Simulation summary

* bare (110)-oriented tungsten surface, surface W atom (bonded to 10 W, and to Cl of the adsorbate; 0.1 Å above the adsorbate-free surface's top heavy atom) beside intact adsorbed SiMe3Cl, at a coverage of 0.88/nm²: r2SCAN+rVV10 (remark: at best metastable, as a reacted form is lower) d_min(W–W) 2.75 angstrom, longest W–W bond length 3.18 angstrom, W(surface)-Cl(adsorbate) bond distance 2.64 angstrom
* freestanding (001)-oriented tetragonal ZrO2 (P42/nmc) thin film with a thickness of 6 cation layers, indexed in a 3.6 × 3.6 × 5.2 Å basis, double-sided HCl adsorption, 1 per side per 26 Å² cell: r2SCAN on r2SCAN+rVV10 geometries (remark: not checked against measurements) parent bulk phase energy with the monoclinic (P21/c) bulk set to zero 79.8 meV per cation